DFT-r2SCAN predicts that Ti<sub>2</sub>CrAg (P4/mmm) has a Curie point T<sub>c</sub> of 1030 K, a T<sub>MF</sub> of 1510 K, a Weiss temperature of 1510 K and a bandwidth of the spin-wave dispersion of 502 meV. DFT-r2SCAN gives Ba<sub>2</sub>Au<sub>4</sub>ZnIn<sub>3</sub> (P-4m2) a free-carrier plasma frequency of 4.16 eV, a Fermi velocity v<sub>F</sub> (rms) of 5.21 ×10⁵ m/s, an electrical resistivity times electron MFP of 16.4 ×10⁻¹⁶ Ω m², a smallest principal plasma frequency of 3.90 eV, a maximum Drude plasma frequency of 4.29 eV and a product of resistivity and electron mean free path along the most favourable axis of 14.7 ×10⁻¹⁶ Ω m². DFT-r2SCAN predicts that NASICON-type CuTi<sub>2</sub>(PO<sub>4</sub>)<sub>3</sub> has an elastic modulus c<sub>11</sub> of 243 GPa, an elastic modulus c<sub>12</sub> of 108 GPa, an elastic modulus c<sub>13</sub> of 83.9 GPa, an elastic modulus c<sub>33</sub> of 167 GPa, an elastic modulus c<sub>44</sub> of 41.1 GPa and an elastic modulus c<sub>14</sub> of -12.1 GPa. DFT-r2SCAN gives LaZn<sub>3</sub>Ga (I4mm) a bulk modulus of 78 GPa. DFT-r2SCAN predicts that monoclinic Ca3Sm2PuN6 (#12) has a formation energy from the elements of -1.41 eV per atom. DFT-r2SCAN predicts that SrMg<sub>2</sub>PtGe (I4mm) has a ħω_p (intraband, unscreened) of 4.49 eV, a minimum unscreened ħω_p over polarizations of 3.32 eV, a lowest plasmon energy ħω_pl of 11.40 eV, a negative of the ratio of the real to the imaginary part of the permittivity at 633 nm of 0.05, a solar absorptance of an opaque sample of 45 % and a VLT (10 nm film) of 29 %. r2SCAN+U predicts that Fe<sub>2</sub>NbV<sub>3</sub>(PO<sub>4</sub>)<sub>6</sub> (P1) has a pressure derivative of the band gap of -17.8 meV/GPa, a calculated volumetric deformation potential of the energy gap of 2.40 eV, a calculated volume deformation potential of the minimum direct band gap of 2.41 eV, a fractional change in magnetic moment per fractional change in volume of 0.06 and a bulk modulus under hydrostatic loading of 135 GPa. r2SCAN+rVV10 shifted to the HSE06 gap predicts that C<sub>32</sub>H<sub>32</sub>N<sub>2</sub>O<sub>4</sub>S<sub>4</sub> (P-1) has a n(589 nm) at 51° from c of 1.59, a real part of the refractive index at 589 nm with the electric field 38° off the a axis of 3.39 and a 589 nm refractive index along an indicatrix axis inclined at 40° to b of 2.08. DFT-r2SCAN predicts that Zr<sub>6</sub>IrCu<sub>5</sub> (Cmmm) has a saturation magnetization of 0.11 T and a Fermi-level spin polarization of -9 %. DFT-r2SCAN predicts that La<sub>6</sub>Co<sub>2</sub>Sb (Immm) has an average Bader charge of La of 0.79 e, an average Bader charge of Co of -1.49 e and an average Bader charge of Sb of -1.76 e. DFT-r2SCAN gives Ca<sub>3</sub>Mg<sub>7</sub>Cu<sub>2</sub> (R-3m) a ħω_p (intraband, unscreened) of 4.86 eV, a minimum unscreened ħω_p over polarizations of 4.40 eV, a lowest plasmon energy ħω_pl of 10.14 eV, a negative of the ratio of the real to the imaginary part of the permittivity at 633 nm of 2.3, a solar absorptance of an opaque sample of 19 % and a VLT (10 nm film) of 45 %. r2SCAN+rVV10 predicts that NOClF<sub>4</sub> (I4cm) has a volume of 13.7 Å3/atom. DFT-r2SCAN predicts that Ba<sub>5</sub>PN<sub>5</sub> (C2/m) has a barium 5d density of states at the Fermi energy per eV per barium atom of 0.082, a phosphorus 3p density of states at the Fermi energy per eV per phosphorus atom of 0.002 and a nitrogen 2p density of states at the Fermi energy per eV per nitrogen atom of 0.30. DFT-r2SCAN gives La<sub>8</sub>MgGa<sub>2</sub> (Immm) a Re(ε) at 633 nm of -12 and an ε″(633 nm) of 25. DFT-r2SCAN gives MgTiNi<sub>2</sub>Sn<sub>2</sub> (R3m) a free-carrier plasma frequency of 3.50 eV, a Fermi velocity v<sub>F</sub> (rms) of 3.42 ×10⁵ m/s, an electrical resistivity times electron MFP of 15.7 ×10⁻¹⁶ Ω m², a smallest principal plasma frequency of 2.71 eV, a maximum Drude plasma frequency of 3.83 eV and a product of resistivity and electron mean free path along the most favourable axis of 12.7 ×10⁻¹⁶ Ω m². r2SCAN+rVV10 predicts that Hg<sub>5</sub>In<sub>4</sub>Cl<sub>4</sub> (C2/m) has a maximum ρλ over the transport axes of 191 ×10⁻¹⁶ Ω m². r2SCAN+U predicts that Ba<sub>3</sub>CaFe<sub>2</sub>O<sub>9</sub> (P6<sub>3</sub>/mmc) has a formation energy from the elements of -2.37 eV per atom. r2SCAN shifted to the HSE06 gap gives Pa(SO<sub>4</sub>)<sub>2</sub>F (P-3m1) a n<sub>o</sub>(589 nm) of 2.03 and an index of refraction for c-polarized light (589 nm) of 1.90. DFT-r2SCAN predicts that Hf3C2 (R-3m) has a free-carrier plasma frequency of 3.62 eV, a Fermi velocity v<sub>F</sub> (rms) of 3.98 ×10⁵ m/s, an electrical resistivity times electron MFP of 16.5 ×10⁻¹⁶ Ω m², a smallest principal plasma frequency of 3.09 eV, a maximum Drude plasma frequency of 3.85 eV and a product of resistivity and electron mean free path along the most favourable axis of 14.5 ×10⁻¹⁶ Ω m². r2SCAN+rVV10 predicts that PbCdIn2Br6 (P4mm) has a shortest Cd–Br distance of 2.56 Å, a shortest Pb–Br distance of 2.85 Å and a shortest In–Br distance of 3.31 Å. DFT-r2SCAN predicts that Eu<sub>2</sub>(CN<sub>2</sub>)Cl<sub>2</sub> (C2/m) has a mean Eu Bader volume of 20.0 Å³, a mean C Bader volume of 6.5 Å³, a mean N Bader volume of 17.3 Å³ and a mean Cl Bader volume of 30.9 Å³. DFT-r2SCAN gives CrMn<sub>2</sub>AlC (P4/mmm) a R(450 nm) of 41 %, a R(550 nm) of 44 %, a R(633 nm) of 48 % and a R(650 nm) of 48 %. DFT-r2SCAN predicts that PtAg<sub>3</sub>Au<sub>4</sub> (Immm) has a shortest Pt–Au distance of 2.75 Å, a shortest Ag–Au distance of 2.82 Å, a first-neighbor distance r(Au–Au) of 2.83 Å and a shortest Pt–Ag distance of 2.83 Å. r2SCAN+U predicts that Cr(SO<sub>4</sub>)F (P-1) has a maximum spin moment within an atomic sphere of 2.40 Bohr magnetons.